DFT results

We ran PBEsol on a neutral V_{Pd} center in SrPdZnGa2 in No. 119 (relative to the pure elements, supercell of 25 atoms) and found that its E_f is 1.43 eV.
When a neutral H_{i} center in Pd14AuBi in No. 123 (relative to the pure elements, supercell of 32 atoms) is calculated with PET-OMat-S (machine-learned potential), the E_f is -0.27 eV.
We ran AM05 on a neutral V_{Ca} center in ordered Cs0.5Rb0.5CaBi in No. 99 (relative to the pure elements, supercell of 24 atoms) (remark: doubtful: it includes the strain energy of another functional's geometry) and found that its E_f is 3.28 eV.
We ran r²SCAN+rVV10 on a neutral V_{Cu} center in Cu2Al5 in No. 166 (49-atom simulation cell, Al-rich chemical potentials) and found that its E_f is 0.71 eV.
When a neutral V_{Cu} center in ZrCuGa in No. 44 (relative to the pure elements, supercell of 24 atoms) is calculated with HSE06 (remark: doubtful: it includes the strain energy of another functional's geometry), the E_f is 1.57 eV.
We ran HSE06 on a neutral H_{i} center in ordered Sr0.25Ca0.75Au in No. 123 (relative to the pure elements, supercell of 32 atoms) (remark: doubtful: it includes the strain energy of another functional's geometry) and found that its E_f is -0.10 eV.
We ran HSE06 on a neutral V_{Se} center (site 1 of 3) in ordered ZnS0.5Se0.5 in No. 8 (relative to the pure elements, supercell of 36 atoms) and found that its E_f is 3.77 eV.
We ran r²SCAN+D3(BJ) on a neutral N_{i} center in TiIr2In in No. 123 (relative to the pure elements, supercell of 32 atoms) and found that its E_f is -0.09 eV.
We ran PET-OMAD-S (machine-learned potential) on a neutral V_{La} center in La4Rh3 in No. 220 (28-atom simulation cell, La-rich chemical potentials) and found that its E_f is 2.39 eV.
When a neutral N_{i} center in VNi6In in No. 123 (relative to the pure elements, supercell of 32 atoms) is calculated with HSE06 (remark: doubtful: it includes the strain energy of another functional's geometry), the E_f is 0.45 eV.
We ran PBEsol on a neutral Y vacancy (site 1 of 2) in YScN2 in P-3m1 (48-atom cell, from the pure elements) (remark: doubtful) and found that its E_f is 8.99 eV.
We ran HSE06 on a neutral S_{Te} center (next to 2 Nb and 1 W) in a sheet of NbWS2Te2 (relative to the pure elements, supercell of 36 atoms) (remark: doubtful: it includes the strain energy of another functional's geometry) and found that its E_f is -1.17 eV.